First-principles data

Eu2BiSb2 (Immm), at 2 GPa by r2SCAN -> electronic DOS in a window of about ±0.2 eV centered on the Fermi energy 1.280 states/eV per atom, near-E$_F$ spin polarization 76.09 %, largest local magnetic moment (spin contribution) 6.465 Bohr magnetons
Hf1 Sn4 Ti5 (P4/m, #83), under biaxial strain of -0.75% in the (001) plane by r2SCAN -> electronic DOS in a window of about ±0.2 eV centered on the Fermi energy 0.827 states/eV per atom, E$_{strained}$ − E$_{unstrained}$ 1.380 meV atom⁻¹, direction-averaged in-plane stress σ$_{ip}$ (positive for tension) -1.374 GPa
Al2 Lu1 Ni1 (Cmcm, #63), with the lattice vectors of LuNiIn$_2$ by PBEsol (remark: doubtful: the average over energy may be far from the value at the Fermi level itself, and can even change the other way) -> electronic DOS in a window of about ±0.2 eV centered on the Fermi energy 0.480 states/eV per atom
Al5 Cr4 Fe1 (P4/mmm, #123) by PBEsol+SOC -> electronic DOS in a window of about ±0.2 eV centered on the Fermi energy 0.734 states/eV per atom, largest local magnetic moment (spin contribution) 2.463 Bohr magnetons, largest absolute orbital contribution to an atom's magnetic moment 0.028 Bohr magnetons
Ag3 Zn4 (I4/mmm, #139) by r2SCAN -> electronic DOS in a window of about ±0.2 eV centered on the Fermi energy 0.215 states/eV per atom
N5 Ta2 W3 (Amm2, #38), pressure: 5 GPa by PBEsol -> electronic DOS in a window of about ±0.2 eV centered on the Fermi energy 0.371 states/eV per atom
Ba2TiTaO6 (Fm-3m) by r2SCAN-L -> electronic DOS in a window of about ±0.2 eV centered on the Fermi energy 0.238 states/eV per atom
Cu3 Ga1 Te4 (I-42m, #121), with the lattice vectors of Ag$_3$GaTe$_4$ by vdW-DF-cx -> electronic DOS in a window of about ±0.2 eV centered on the Fermi energy 0.768 states/eV per atom